Simulation summary

HfMo2Si6 (space group C222), (001) surface, 13.0 Å film / DFT (r2SCAN) / electron work function 4.18 eV
HfNbN2 (space group P-6m2), (11-20) surface, 4.6 Å film / DFT (PBE) / electron work function 3.80 eV
CuSn, (10-10) film, with a thickness of about 11 Å / r²SCAN+rVV10 / electron work function 4.52 eV
NbWO4 (space group Cmmm), (100) surface, 14.0 Å film / DFT (PBEsol) / electron work function 4.85 eV
NbPS (space group Immm), (001) surface, 12.0 Å film / DFT (LDA) / electron work function 5.39 eV
hexagonal dipalladium silicide, (10-10) surface plane, 16.7 Å thick film / DFT (PBEsol) / electron work function 4.69 eV; vs measured: Pd2Si (P-62m): work function = 5.1 eV
Mo2C (space group Pbcn), (010) surface, 12.1 Å film / DFT (LDA) / electron work function 4.55 eV; vs measured: Mo2C (phase not stated): work function = 4.74 eV
TiZrN (space group Pmn2_1, #31), (100) surface plane, 7.9 Å thick film / DFT (PBE) / electron work function 3.08 eV